Sb at the [-111] Σ13 (431) symmetric tilt grain boundary in bcc Mo (solute at the most compressed Mo site of the GB, 1 atom per 1.01 nm²) was studied in r2SCAN (remark: this method missed its lab check), where its segregation energy from a substitutional site in bulk Mo (negative if bound) equals -0.43 eV.
Within PBEsol, Sb at the Mo(001)/TiN(001) coincidence interface (one impurity atom per 0.79 nm², near-coincidence match of 8:9 surface cells, in-plane rotation 45°, misfit accommodated by straining TiN -0.7% and -0.7%) (remark: not checked against measurements; an idealized interface, with no sites tried inside the TiN) is found to have a segregation energy from a substitutional site in bulk Mo (negative if bound) (most stable site) of -1.43 eV.
Hf at the coincidence interface of Mo(110) with O-terminated α-quartz SiO2(0001) (substituting on the most open Mo site, one solute atom per 1.19 nm², matched at 17:6 surface cells, rotated by 4.7°, SiO2 strained by -0.9% and -4.3%) was studied in r2SCAN (remark: not checked against measurements; an idealized interface, with no sites tried inside the SiO2; the partner has distorted), where its segregation energy from a substitutional site in bulk Mo (negative if bound) equals -0.17 eV.
Mg impurity at the coincidence interface of (110)-oriented Mo and (0001)-oriented Ti (A = 1.05 nm² per solute, coincidence lattice of 15:14 surface meshes, azimuthal rotation 0.4°, Ti strained by 1.4% and -0.6%) was studied in RPBE (remark: not checked against measurements; an idealized interface, with no sites tried inside the Ti; the partner has distorted; a lower, rearranged form isn't counted), where its segregation energy from a substitutional site in bulk Mo (negative if bound) (most stable site) equals 0.05 eV.
Mg at the Mo(110)/N-terminated wurtzite AlN(000-1) coincidence interface (substitutional at the Mo site under greatest compression, 0.84 nm² per solute, 6:5 supercell matching, rotation 19.5°, in-plane strain in AlN of 1.4% and -0.6%) was studied in r2SCAN (remark: not checked against measurements; an idealized interface, with no sites tried inside the AlN), where its segregation energy from a substitutional site in bulk Mo (negative if bound) equals -1.13 eV.
Within RPBE, palladium at the Mo(110)//bcc Ta(110) coincidence interphase boundary (A = 0.63 nm² per solute, coincidence lattice of 9:8 surface meshes, azimuthal rotation 19.5°, Ta strained by 1.1% and 1.1%) (remark: not checked against measurements; an idealized interface, with no sites tried inside the Ta; an atom of the conductor has entered the other material) is found to have a segregation energy from a substitutional site in bulk Mo (negative if bound) (most stable site) of -1.04 eV.